Simulation summary

- prereactive complex for MoO$_2$Br$_2$(g) + Si(OOH)(OSiH$_3$)$_3$(g) → MoO(OOSi(OSiH$_3$)$_3$)(OH)Br$_2$(g), singlet; second reactant: a molecular model of a hydroperoxide; surface modeled: silica: ωB97X-D3(BJ) H-O bond length (bond that breaks during the reaction) 0.98 Å, Mayer bond order of the H–O bond broken in the reaction 0.93, molybdenum–oxygen distance for the bond that the reaction forms 3.39 Å, Mo-O MBO (bond formed on reaction) 0.00, hydrogen–oxygen distance for the bond that the reaction forms 1.94 Å, H-O MBO (bond formed on reaction) 0.04
- product complex of the gas-phase silylation Cu(P(CH3)3)(acac) + SiH4 → Cu(P(CH3)3)(SiH3) + Hacac, singlet; Hacac: acetylacetone (enol), acac: acetylacetonate: ωB97X-D3(BJ) hydrogen–oxygen distance for the bond that the reaction forms 1.00 Å, H-O MBO (bond formed on reaction) 0.86
- the reactant complex of the gas-phase reaction CH3CH2OH + Si(NH2)4 → NH3 + Si(NH2)3(OCH2CH3), singlet; second reactant: a molecular model of an amino group; surface modeled: silicon nitride: ωB97X-D3(BJ) H-O bond length (bond that breaks during the reaction) 0.98 Å, Mayer bond order of the H–O bond broken in the reaction 0.94, Si-N bond length (bond that breaks during the reaction) 1.74 Å, Mayer bond order of the Si–N bond broken in the reaction 1.08, hydrogen–nitrogen distance for the bond that the reaction forms 2.00 Å, H-N MBO (bond formed on reaction) 0.07
- product complex of the gas-phase reaction Si(CH3)3(OCH3) + Si(OH)2(OSiH3)2 → Si(CH3)3(OSi(OH)(OSiH3)2) + CH3OH, singlet; second reactant: a molecular model of a geminal silanol; surface modeled: silica: ωB97X-D3(BJ) hydrogen–oxygen distance for the bond that the reaction forms 0.97 Å, H-O MBO (bond formed on reaction) 0.95
- transition state of the gas-phase reaction Ru(dmbd)(CO)2 + C6H5OH → RuH(OC6H5)(dmbd)(CO)2, singlet path; second reactant: a molecular model of a phenolic hydroxyl; surface modeled: an oxidised carbon mask, or a resist; dmbd: 2,3-dimethylbutadiene: ωB97X-D3(BJ) H···O separation in the bond undergoing cleavage 1.52 Å, H-O Mayer bond order (breaking bond) 0.21, r_Ru–H (forming bond) 1.60 Å, Mayer bond order of the developing ruthenium–hydrogen bond 0.62, r_Ru–O (forming bond) 2.16 Å, Mayer bond order of the developing ruthenium–oxygen bond 0.49
- gas-phase Mo(CO)5···SiF(OH)(OSiH3)2 prereaction complex leading to MoH(OSiF(OSiH3)2)(CO)5, singlet; second reactant: a molecular model of a silanol beside a fluoride; surface modeled: silica: ωB97X-D3(BJ) H-O bond length (bond that breaks during the reaction) 0.96 Å, Mayer bond order of the H–O bond broken in the reaction 0.91, molybdenum–hydrogen distance for the bond that the reaction forms 2.90 Å, Mo-H MBO (bond formed on reaction) 0.00, molybdenum–oxygen distance for the bond that the reaction forms 2.34 Å, Mo-O MBO (bond formed on reaction) 0.17
- addition reaction CrO$_2$Cl$_2$ + CH$_3$OH → CrO(CH$_3$O)(OH)Cl$_2$ in the gas phase: ωB97X-D3(BJ) d(H–O) of the broken bond in the product 3.32 Å, H-O Mayer BO (cleaved bond, product) 0.00, length of the newly formed Cr–O bond in the product 1.71 Å, Cr-O Mayer BO (bond formed, product) 1.24, length of the newly formed H–O bond in the product 0.97 Å, H-O Mayer BO (bond formed, product) 0.92
- transition state of the gas-phase protolysis Ir(acac)(CO)2 + N2H4 → Ir(NH2NH)(CO)2 + Hacac, singlet path; Hacac: acetylacetone (enol), acac: acetylacetonate: ωB97X-D3(BJ) r_H–O (forming bond) 0.99 Å, Mayer bond order of the developing hydrogen–oxygen bond 0.82
- the gas-phase reaction MoOCl4 + SiH3OH → Mo(OSiH3)(OH)Cl4, second reactant: a molecular model of a lone silanol, in its smallest model; surface modeled: silica: ωB97X-D3(BJ) d(H–O) of the broken bond in the product 4.10 Å, H-O Mayer BO (cleaved bond, product) 0.00, length of the newly formed Mo–O bond in the product 1.80 Å, Mo-O Mayer BO (bond formed, product) 1.16, length of the newly formed H–O bond in the product 0.97 Å, H-O Mayer BO (bond formed, product) 0.92
- intermediate of the gas-phase silylation Rh(C2H4)2(acac) + SiH4 → Rh(C2H4)2(SiH3) + Hacac, singlet, whose only reacting bonds are the old Rh-O and the new Rh-Si; Hacac: acetylacetone (enol), acac: acetylacetonate: ωB97X-D3(BJ) hydrogen–oxygen distance for the bond that the reaction forms 2.45 Å, H-O MBO (bond formed on reaction) 0.00
- the gas-phase reaction H2O + cyclo[NHSiH2NHSiH2] → NH2SiH2NHSiH2OH, second reactant: a molecular model of a silazane ring of two Si; surface modeled: silicon nitride: ωB97X-D3(BJ) reacting H-O bond length in reactant 1 0.96 Å, MBO of the reacting H–O bond in reactant 1 1.00
- gas-phase reaction Hf(MeCp)2(CH3)2 + Si(OH)(NH2)3 → Hf(OSi(NH2)3)(MeCp)(CH3)2 + MeCpH, second reactant: a molecular model of a silanol on nitride; surface modeled: silicon nitride; MeCpH: 1-methylcyclopentadiene: ωB97X-D3(BJ) reacting H-O bond distance in reactant 2 0.96 Å, Mayer bond order of the reacting H-O bond in the second reactant 0.94
- product complex of the gas-phase protolysis Ir(acac)(cod) + CH3OH → Ir(CH3O)(cod) + Hacac, singlet; Hacac: acetylacetone (enol), acac: acetylacetonate, cod: 1,5-cyclooctadiene: ωB97X-D3(BJ) hydrogen–oxygen distance for the bond that the reaction forms 0.99 Å, H-O MBO (bond formed on reaction) 0.91
- the reactant complex of the gas-phase reaction Al(CH3CH(CH3)O)(CH3)2 + Si(NH2)(OSiH3)3 → Al(NHSi(OSiH3)3)(CH3)2 + CH3CH(CH3)OH, singlet; second reactant: a molecular model of an amino group on oxide; surface modeled: silicon oxynitride: ωB97X-D3(BJ) hydrogen–oxygen distance for the bond that the reaction forms 3.25 Å, H-O MBO (bond formed on reaction) 0.00
- transition state of the gas-phase reaction RuO4 + Si(OH)(OSiH3)3 → RuO3(OSi(OSiH3)3)(OH), singlet path; second reactant: a molecular model of a lone silanol; surface modeled: silica: ωB97X-D3(BJ) H···O separation in the bond undergoing cleavage 1.33 Å, H-O Mayer bond order (breaking bond) 0.29, r_Ru–O (forming bond) 2.21 Å, Mayer bond order of the developing ruthenium–oxygen bond 0.49, r_H–O (forming bond) 1.11 Å, Mayer bond order of the developing hydrogen–oxygen bond 0.64
- TS for the gas-phase reaction of CH$_3$CH$_2$OH with SiF(OSiH$_3$)$_3$ to give HF and Si(OSiH$_3$)$_3$(OCH$_2$CH$_3$), singlet path; second reactant: a molecular model of a fluoride; surface modeled: silica: ωB97X-D3(BJ) H···O separation in the bond undergoing cleavage 1.06 Å, H-O Mayer bond order (breaking bond) 0.66, Si···F separation in the bond undergoing cleavage 2.10 Å, Si-F Mayer bond order (breaking bond) 0.44, r_H–F (forming bond) 1.35 Å, Mayer bond order of the developing hydrogen–fluorine bond 0.27
- the reactant complex of the gas-phase protolysis Cu(acac)2 + HCl → Cu(acac)Cl + Hacac, doublet; Hacac: acetylacetone (enol), acac: acetylacetonate: ωB97X-D3(BJ) hydrogen–oxygen distance for the bond that the reaction forms 1.93 Å, H-O MBO (bond formed on reaction) 0.04
- Mo(CO)5···SiH3OH reactant complex on the gas-phase reaction path to MoH(OSiH3)(CO)5, singlet; second reactant: a molecular model of a lone silanol, in its smallest model; surface modeled: silica: ωB97X-D3(BJ) H-O bond length (bond that breaks during the reaction) 0.96 Å, Mayer bond order of the H–O bond broken in the reaction 0.93, molybdenum–hydrogen distance for the bond that the reaction forms 2.88 Å, Mo-H MBO (bond formed on reaction) 0.02, molybdenum–oxygen distance for the bond that the reaction forms 2.34 Å, Mo-O MBO (bond formed on reaction) 0.19
- gas-phase reaction HN(CH3)2 + Si(OCH3)(OSiH3)3 → Si(OH)(OSiH3)3 + N(CH3)3, second reactant: a molecular model of a methoxy group; surface modeled: silica: ωB97X-D3(BJ) length of the new hydrogen–oxygen bond in the first reaction product 0.96 Å, BO_Mayer(H–O) of the new bond in product 1 0.93, distance between the newly bonded C and N atoms in the second product 1.45 Å, C–N Mayer bond order in the second product (new bond) 1.01, Hirshfeld atomic charge of carbon at the reaction centre in the second product -0.07 e
- TS for the gas-phase reaction of H$_2$O with Si(NH$_2$)(OSiH$_3$)$_3$ to give NH$_3$ and Si(OH)(OSiH$_3$)$_3$, singlet path; second reactant: a molecular model of an amino group on oxide; surface modeled: silicon oxynitride: ωB97X-D3(BJ) H···O separation in the bond undergoing cleavage 1.78 Å, H-O Mayer bond order (breaking bond) 0.10, Si···N separation in the bond undergoing cleavage 1.87 Å, Si-N Mayer bond order (breaking bond) 0.83, r_H–N (forming bond) 1.04 Å, Mayer bond order of the developing hydrogen–nitrogen bond 0.88
- the transition state of the gas-phase reaction Mo(MeCp)(CO)(NO) + SiH3OH → MoH(OSiH3)(MeCp)(CO)(NO), singlet path; second reactant: a molecular model of a lone silanol, in its smallest model; surface modeled: silica: ωB97X-D3(BJ) H···O separation in the bond undergoing cleavage 1.38 Å, H-O Mayer bond order (breaking bond) 0.28, r_Mo–H (forming bond) 1.75 Å, Mayer bond order of the developing molybdenum–hydrogen bond 0.45, r_Mo–O (forming bond) 2.14 Å, Mayer bond order of the developing molybdenum–oxygen bond 0.47
- reactant complex of the gas-phase reaction Hf(CH3O)3Cp + Si(OH)2(OSiH3)2 → Hf(OSi(OH)(OSiH3)2)(CH3O)2Cp + CH3OH, singlet; second reactant: a molecular model of a geminal silanol; surface modeled: silica: ωB97X-D3(BJ) hydrogen–oxygen distance for the bond that the reaction forms 1.75 Å, H-O MBO (bond formed on reaction) 0.08
- product complex of the gas-phase reaction Al(CH3CH(CH3)O)(CH3)2 + Si(OH)(OSiH3)3 → Al(OSi(OSiH3)3)(CH3)2 + CH3CH(CH3)OH, singlet; second reactant: a molecular model of a lone silanol; surface modeled: silica: ωB97X-D3(BJ) hydrogen–oxygen distance for the bond that the reaction forms 0.98 Å, H-O MBO (bond formed on reaction) 0.88
- reactant complex of the gas-phase reaction Mo(cyclo[CH2CHCHCHCHCHCH])(CO)2 + HOSiH2OSiH2OH → MoH(cyclo[CH2CHCHCHCHCHCH])(OSiH2OSiH2OH)(CO)2, singlet; second reactant: a molecular model of a pair of neighbouring silanols; surface modeled: silica: ωB97X-D3(BJ) H-O bond length (bond that breaks during the reaction) 0.96 Å, Mayer bond order of the H–O bond broken in the reaction 0.92, molybdenum–hydrogen distance for the bond that the reaction forms 3.50 Å, Mo-H MBO (bond formed on reaction) 0.00, molybdenum–oxygen distance for the bond that the reaction forms 3.58 Å, Mo-O MBO (bond formed on reaction) 0.00
- gas-phase reaction Ru(C2H5)Cp(CO) + HOSiH2OSiH2OH → RuH(OSiH2OSiH2OH)(C2H5)Cp(CO), second reactant: a molecular model of a pair of neighbouring silanols; surface modeled: silica: ωB97X-D3(BJ) (remark: a species has a lower, rearranged form) d(H–O) of the broken bond in the product 2.29 Å, H-O Mayer BO (cleaved bond, product) 0.00, length of the newly formed Ru–H bond in the product 1.58 Å, Ru-H Mayer BO (bond formed, product) 0.78, length of the newly formed Ru–O bond in the product 2.07 Å, Ru-O Mayer BO (bond formed, product) 0.51
- gas-phase transition state leading from H$_2$O and cyclic CH$_2$SiH$_2$CH$_2$SiH$_2$ to CH$_3$SiH$_2$CH$_2$SiH$_2$OH, singlet path; second reactant: a molecular model of a carbosilane ring of two Si; surface modeled: a low-k organosilicate: ωB97X-D3(BJ) H···O separation in the bond undergoing cleavage 1.07 Å, H-O Mayer bond order (breaking bond) 0.67, Si···C separation in the bond undergoing cleavage 2.24 Å, Si-C Mayer bond order (breaking bond) 0.64, r_H–C (forming bond) 1.64 Å, Mayer bond order of the developing hydrogen–carbon bond 0.26
- the transition state of the gas-phase addition MoO2I2 + CH3OH → MoO(CH3O)(OH)I2, singlet path: ωB97X-D3(BJ) H···O separation in the bond undergoing cleavage 1.25 Å, H-O Mayer bond order (breaking bond) 0.37, r_Mo–O (forming bond) 2.10 Å, Mayer bond order of the developing molybdenum–oxygen bond 0.57, r_H–O (forming bond) 1.17 Å, Mayer bond order of the developing hydrogen–oxygen bond 0.53
- transition state of the gas-phase reaction CH3C(O)OH + SiH(OSiH3)3 → H2 + Si(OSiH3)3(OC(O)(CH3)), singlet path; second reactant: a molecular model of a hydride; surface modeled: silica: ωB97X-D3(BJ) H···O separation in the bond undergoing cleavage 1.13 Å, H-O Mayer bond order (breaking bond) 0.57, Si···H separation in the bond undergoing cleavage 1.62 Å, Si-H Mayer bond order (breaking bond) 0.59, length of the forming H–H bond 1.09 Å, MBO of the forming H–H bond 0.36
- gas-phase reaction Mo(cyclo[CH2CHCHCHCHCHCH])(CO)2 + B(OH)(OSiH3)2 → MoH(cyclo[CH2CHCHCHCHCHCH])(OB(OSiH3)2)(CO)2, second reactant: a molecular model of boron's hydroxyl; surface modeled: silica: ωB97X-D3(BJ) d(H–O) of the broken bond in the product 3.51 Å, H-O Mayer BO (cleaved bond, product) 0.00, length of the newly formed Mo–H bond in the product 1.68 Å, Mo-H Mayer BO (bond formed, product) 0.81, length of the newly formed Mo–O bond in the product 2.09 Å, Mo-O Mayer BO (bond formed, product) 0.56
- gas-phase reaction H2O + SiH(OSiH3)3 → H2 + Si(OH)(OSiH3)3, second reactant: a molecular model of a hydride; surface modeled: silica: ωB97X-D3(BJ) reacting H-O bond length in reactant 1 0.96 Å, MBO of the reacting H–O bond in reactant 1 1.00, reacting Si-H bond distance in reactant 2 1.47 Å, Mayer bond order of the reacting Si-H bond in the second reactant 0.97, Hirshfeld charge of the reacting Si atom in the second reactant 0.56 e
- Cu (space group #225), pair of hydrogen and oxygen interstitials, 108-site supercell: r2SCAN distance between the hydrogen and oxygen atoms in the most energetically favorable arrangement found 2.64 Å
- reactant complex of the gas-phase reaction Hf(CH3O)(MeCp)2(CH3) + SiH3OH → Hf(OSiH3)(MeCp)2(CH3) + CH3OH, singlet; second reactant: a molecular model of a lone silanol, in its smallest model; surface modeled: silica: ωB97X-D3(BJ) hydrogen–oxygen distance for the bond that the reaction forms 1.71 Å, H-O MBO (bond formed on reaction) 0.07